According to PBE, the (100) surface of PdNiGe [No. 129] (7.2 Å slab) (remark: doubtful: it includes the strain energy of another functional's geometry) has a γ_surf of 1.58 J/m^2.